Computed values

Formula & Space group & Case & Functional & Remark & Result & experimental value \\
\hline
Hf$_2$P$_2$S & No. 164 & (11$\bar{2}$0) surface plane, film thickness 7.5 Å & HSE06 hybrid DFT & doubtful: the step to a band edge, which was taken from another method's bands, may not hold here & calculated E$_g$ 0.00 eV & - \\
FeNiB & No. 46 & (0 1 0) surface plane, film thickness 5.0 Å & DFT (PBEsol) & - & calculated E$_g$ 0.00 eV & - \\
InSe & No. 58 & (0 1 0) surface plane, film thickness 5.5 Å & DFT (PBEsol) & - & mean nearest-neighbour distance 2.764 Å; height difference between the highest and lowest nuclei in the film 3.109 Å; shortest interatomic distance d$_{min}$ 2.764 Å & - \\
4H-Ge & P63/mmc & (0001) surface, 19.7 Å film, hydrogen-capped & DFT (PBEsol) & doubtful: the gap is so narrow that the bands may be crossed or inverted & calculated direct band gap 0.066 eV & - \\
Fe2InSb & P21 & (100) surface, 10.0 Å film & DFT (PBEsol) & - & DOS near E$_F$ (about ±0.2 eV) 0.767 states/eV per atom; near-E$_F$ spin polarization -37.20 %; maximum site-projected spin moment 2.303 Bohr magnetons & - \\
Sb2SSeTe & R3m & sheet, 1 layer & r²SCAN+rVV10 & doubtful & ionization potential 5.65 eV & - \\
wurtzite AlN & P63mc & (10-10) surface, 10.8 Å film & r²SCAN+D3(BJ) & - & calculated E$_g$ 3.13 eV & bulk AlN (hexagonal, P63mc): band gap = 6.0 eV \\
3R-MoSe$_2$ & - & 2D form, thickness of 4 layers & r²SCAN+D3(BJ) & doubtful & electron effective mass 0.69 m_e & - \\
Zn$_3$CdS$_4$ & No. 215 & - & PET-OMAD-S+D3(BJ) (machine-learned potential) & - & cell volume per atom 19.9 Å³ per atom & - \\
GaAl$_3$PSb$_3$ & No. 38 & - & PBE+D4 & - & ΔE$_f$ -0.17 eV per atom & - \\
FeAlF$_5$ & No. 71 & (1 0 0) surface plane, film thickness 7.2 Å & vdW-DF-C09 & - & maximum site-projected spin moment 3.670 Bohr magnetons & - \\
CoNiSi4 & R-3m & Ir substituting for Ni, 1 in 4 & MACE-MPA-0 (machine-learned potential) & - & substitution energy E$_{sub}$ -0.21 eV & - \\